r2SCAN+rVV10 predicts that LiPd₂ScTe₂ (P4̄m2) has a bulk modulus B of 82 GPa.
DFT (r2SCAN) gives Co2Ru2GaAl3 (P4/nmm) a V/N of 12 Å^3/atom.